DFT results

With r2SCAN, we obtain for W5Ta2 (R-3m) a bulk modulus of 285 GPa.
Calculations on CsCl-type InLa (Pm-3m) with r2SCAN+rVV10 yield a bulk modulus of 54 GPa.
With r2SCAN, we obtain for AlGaSe3 (Cc) a bulk modulus of 35 GPa.
With r2SCAN+rVV10, we obtain for TaSr2O3N (Immm) a bulk modulus of 152 GPa.
Calculations on ordered Ga0.5Al0.5Bi (I-42d) with r2SCAN+rVV10 yield a bulk modulus of 45 GPa.
With r2SCAN+D4, we obtain for Au3Bi5Sb (P31m) a bulk modulus of 53 GPa.
Calculations on Co3FeGe (R-3m) with r2SCAN yield a bulk modulus of 204 GPa.
With r2SCAN, we obtain for Fe2Ba2OS2F2 (I4/mmm) a bulk modulus of 75 GPa.
With r2SCAN, we obtain for TiFePt2 (P4/mmm) a bulk modulus of 210 GPa.
With r2SCAN, we obtain for In2(TeO3)3 (Pnma) a bulk modulus of 62 GPa.
Calculations on D03 WTa3 (Fm-3m) with r2SCAN yield a bulk modulus of 230 GPa.
Calculations on Mg6BaGe2 (P4/mmm) with r2SCAN yield a bulk modulus of 44 GPa.
Calculations on antiperovskite InMn3N (Pm-3m) with r2SCAN+rVV10 yield a bulk modulus of 108 GPa.
Calculations on PtMg2Ba (Cmcm) with r2SCAN+rVV10 yield a bulk modulus of 39 GPa.
Calculations on VZr9O20 (P1) with r2SCAN+U yield a bulk modulus of 144 GPa.
Calculations on NaFeTe2O6 (Pbca) with r2SCAN+U yield a bulk modulus of 48 GPa.